Computed values

Task: estimate the r2SCAN result for a sheet of Br<sub>4</sub>CrLi in P2/m, No. 10 (number of layers: 2).
Answer: ionisation energy 6.7 eV

Q: What does TM give for a (001)-oriented BaCINO surface in Pnma, No. 62 (thickness t = 17.7 Å)?
A: The ionisation energy is 5.7 eV.

Q: What does BEEF-vdW give for the (001) surface of Sr5Se4Te in I4/m (12.6 Å film)?
A: The ionisation energy is 4.8 eV.

Q: What does r2SCAN give for the (11-20) facet of rhombohedral ordered Rb0.8K0.2H in #166 (8.3-Å-thick slab)?
A: The ionisation energy is 3.4 eV.

Task: estimate the TASK result for neutral antisite Te on the Se sublattice in a sheet of Pt<sub>3</sub>S<sub>4</sub>SeTe (supercell size: 36 atoms) (remark: doubtful).
Answer: ionisation energy 5.4 eV

Task: estimate the PBEsol result for a (11-20) film of CF<sub>2</sub>Ho<sub>2</sub> (thickness ≈ 7 Å, Y substituted for the outermost Ho).
Answer: ionisation energy 2.8 eV

Task: estimate the HSE06 result for a sheet of Mo<sub>2</sub>STe<sub>3</sub> in C2/m, No. 12 (number of layers: 4).
Answer: ionisation energy 4.7 eV

Task: estimate the vdW-DF2 result for a (001)-oriented HfLi<sub>2</sub>Na<sub>2</sub>O<sub>4</sub> surface in C2/m, No. 12 (thickness t = 18.4 Å).
Answer: ionisation energy 4.5 eV